Simulation summary

Q: What does HSE give for substitutional Fe on the Ti site (FeTi) in anatase titania (charge +2, spin 2, about Cs symmetry, nucleus: O with 1 Fe at 1.90 Å and 2 Ti at 2.16 to 2.33 Å, 1.9 Å from the atom with the most spin) (remark: a lower, rearranged state exists)?
A: The N$_p$↑ − N$_p$↓ in the atom's PAW sphere is 0.706 electrons.

Task: estimate the HSE result for substitutional C on the O site (CO) in MgO (magnesia) (charge +1, spin 3/2, about Oh symmetry, nucleus: O with 6 Mg at 2.10 to 2.13 Å, 2.96 Å from the atom with the most spin, mean of 12 alike).
Answer: N$_p$↑ − N$_p$↓ in the atom's PAW sphere 0.035 electrons

Task: estimate the HSE result for interstitial Fe in monoclinic HfO2 (P21/c) (charge +3, spin 3/2, about Ci symmetry, nucleus: O with 1 Fe at 1.81 Å and 3 Hf at 2.19 to 2.29 Å, 1.81 Å from the atom with the most spin, mean of 2 alike).
Answer: N$_p$↑ − N$_p$↓ in the atom's PAW sphere 0.045 electrons

Q: What does HSE give for an O-on-N antisite defect (ON) in sinoite (disilicon dinitride oxide) (charge 0, spin 1/2, about C1 symmetry, nucleus: O with 2 Si at 1.62 to 1.63 Å, 4.4 Å from the atom with the most spin) (remark: this charge is never the stable one)?
A: The N$_p$↑ − N$_p$↓ in the atom's PAW sphere is 0.003 electrons.

Q: What does HSE give for a Si interstitial ($\mathrm{Si_{i}}$) in quartz (silicon dioxide) (P3$_2$21, #154) (charge +3, spin 1/2, about C1 symmetry, nucleus: O with 3 Si at 1.72 to 1.78 Å, 1.78 Å from the atom with the most spin) (remark: this charge is never the stable one)?
A: The N$_p$↑ − N$_p$↓ in the atom's PAW sphere is 0.036 electrons.

Task: estimate the HSE result for Si on N's site in β-Si3N4 (P63/m) (charge 0, spin 1/2, on the N site with 3 Si at a mean 1.73 Å, about C3h symmetry, nucleus: N with 3 Si at 1.71 to 1.74 Å, 3.04 Å from the atom with the most spin, mean of 6 alike) (remark: this charge is never the stable one).
Answer: N$_p$↑ − N$_p$↓ in the atom's PAW sphere 0.008 electrons

Q: What does HSE give for substitutional As on the Zn site (AsZn) in ZnO (zinc(II) oxide) (charge +2, spin 1/2, about C3v symmetry, nucleus: O with 4 Zn at 1.96 to 2.03 Å, 3.1 Å from the atom with the most spin) (remark: this charge is never the stable one)?
A: The N$_p$↑ − N$_p$↓ in the atom's PAW sphere is 0.009 electrons.

Task: estimate the HSE result for a pair made of substitutional Zn on the In site and an interstitial H atom ($\mathrm{Zn_{In}}$–$\mathrm{H_{i}}$) in bixbyite indium sesquioxide (charge +1, spin 1/2, on the In site with 6 O at a mean 2.19 Å, about C1 symmetry, nucleus: O with 4 In at 2.14 to 2.29 Å, 2.66 Å from the atom with the most spin).
Answer: N$_p$↑ − N$_p$↓ in the atom's PAW sphere 0.083 electrons

Q: What does HSE give for Ge on Hf's site in HfSiO4 (I41/amd) (charge -1, spin 1/2, about C2v symmetry, nucleus: O with 1 Si at 1.60 Å and 1 Hf at 2.01 Å, 2.64 Å from the atom with the most spin, mean of 2 alike) (remark: this charge is never the stable one)?
A: The N$_p$↑ − N$_p$↓ in the atom's PAW sphere is 0.018 electrons.

Task: estimate the HSE result for a pair made of substitutional Ge on the Ga site and a Ga vacancy (GeGa–VGa) in GaN (gallium(III) nitride) (charge 0, spin 1, about C1 symmetry, nucleus: N with 3 Ga at 1.92 to 1.93 Å, with the most spin).
Answer: N$_p$↑ − N$_p$↓ in the atom's PAW sphere 0.540 electrons

Q: What does HSE give for a pair made of substitutional Li on the Zn site and substitutional N on the O site (LiZn–NO) in InGaZnO$_4$ (indium gallium zinc oxide) (P2/m, #10) (Ga and Zn ordered in rows, charge +3, spin 1/2, on the O site with 2 Ga and 2 Zn at a mean 1.99 Å, about C1 symmetry, nucleus: O with 1 N at 1.32 Å and 2 In at 2.22 to 2.46 Å, 1.32 Å from the atom with the most spin)?
A: The N$_p$↑ − N$_p$↓ in the atom's PAW sphere is 0.147 electrons.

Task: estimate the HSE result for substitutional F on the O site (FO) in theta-aluminium oxide (C2/m, #12) (charge 0, spin 1/2, on the O site with 3 Al at a mean 1.79 Å, about Cs symmetry, nucleus: O with 4 Al at 1.80 to 1.99 Å, 1.8 Å from the atom with the most spin, mean of 2 alike) (remark: this charge is never the stable one).
Answer: N$_p$↑ − N$_p$↓ in the atom's PAW sphere 0.026 electrons

Q: What does HSE give for substitutional Al on the Ge site (AlGe) in argutite (germanium oxide) (charge 0, spin 1/2, about Cs symmetry, nucleus: O with 2 Ge at 1.85 to 1.87 Å and 1 Al at 1.91 Å, 2.66 Å from the atom with the most spin, mean of 2 alike)?
A: The N$_p$↑ − N$_p$↓ in the atom's PAW sphere is 0.032 electrons.

Q: What does HSE give for substitutional C on the N site (CN) in BN (boron nitride) (F-43m, #216) (charge 0, spin 1/2, about C3v symmetry, nucleus: N with 4 B at 1.56 to 1.59 Å, 2.5 Å from the atom with the most spin, mean of 3 alike)?
A: The N$_p$↑ − N$_p$↓ in the atom's PAW sphere is 0.040 electrons.

Task: estimate the HSE result for substitutional Ge on the Hf site (GeHf) in ordered Hf$_{0.5}$Zr$_{0.5}$O$_2$ (Pc, #7) (polar orthorhombic phase, Hf and Zr in alternate (001) planes, charge -1, spin 1/2, about C1 symmetry, nucleus: O with 1 Ge at 1.93 Å, 1 Hf at 2.07 Å and 1 Zr at 2.19 Å, 1.93 Å from the atom with the most spin) (remark: this charge is never the stable one).
Answer: N$_p$↑ − N$_p$↓ in the atom's PAW sphere 0.057 electrons

Task: estimate the HSE result for an interstitial C atom ($\mathrm{C_{i}}$) in monoclinic zirconium oxide (charge +3, spin 1/2, about C1 symmetry, nucleus: O with 4 Zr at 2.12 to 2.27 Å, 3.02 Å from the atom with the most spin) (remark: this charge is never the stable one).
Answer: N$_p$↑ − N$_p$↓ in the atom's PAW sphere 0.013 electrons

Task: estimate the HSE result for substitutional N on the O site (NO) in rutile stannic oxide (P4$_2$/mnm, #136) (charge 0, spin 1/2, about C2v symmetry, nucleus: N with 3 Sn at 2.10 to 2.11 Å, part of the defect and with the most spin).
Answer: N$_p$↑ − N$_p$↓ in the atom's PAW sphere 0.588 electrons

Task: estimate the HSE result for a pair made of an O vacancy and an O vacancy (VO–VO) in cubic yttrium(III) oxide (charge +1, spin 1/2, about C2 symmetry, nucleus: O with 4 Y at 2.24 to 2.32 Å, 4.5 Å from the atom with the most spin, mean of 2 alike).
Answer: N$_p$↑ − N$_p$↓ in the atom's PAW sphere 0.006 electrons

Q: What does HSE give for substitutional Ni on the Ga site (NiGa) in beta-gallia (C2/m, #12) (charge 0, spin 1/2, on the Ga site with 6 O at a mean 2.00 Å, about C1 symmetry, nucleus: O with 3 Ga at 1.85 to 2.03 Å and 1 Ni at 2.12 Å, 2.12 Å from the atom with the most spin)?
A: The N$_p$↑ − N$_p$↓ in the atom's PAW sphere is 0.060 electrons.

Task: estimate the HSE result for a La vacancy (VLa) in hexagonal lanthanum(III) oxide (P-3m1, #164) (charge -2, spin 1/2, about Cs symmetry, nucleus: O with 1 O at 2.41 Å and 6 La at 2.73 to 2.87 Å, with the most spin) (remark: this charge is never the stable one; the state is in doubt).
Answer: N$_p$↑ − N$_p$↓ in the atom's PAW sphere 0.561 electrons

Task: estimate the HSE result for N on Al's site in wurtzite AlN (P63mc) (charge -3, spin 1/2, about C1 symmetry, nucleus: N with 1 N at 1.34 Å and 2 Al at 1.81 Å, 1.34 Å from the atom with the most spin).
Answer: N$_p$↑ − N$_p$↓ in the atom's PAW sphere 0.256 electrons